We ran r²SCAN+rVV10 on the reaction Mo(C6H6)2 → C12H11Mo* + H* (by C-H scission) at a full inhibitor layer of (dimethylamino)trimethylsilane (bound by SiMe3(NMe2) → SiC5H14N* + ½ H2; 2.0 per nm²) on clean W(110) (A = 1.48 nm² per cell) (remark: the inhibitors move aside, over an unknown barrier) and found that its Bader net atomic charge of the reacting W at the saddle point is 0.23 e, its Bader net atomic charge of the reacting C at the saddle point is -0.28 e and its Bader net atomic charge of the reacting H at the saddle point is -0.11 e.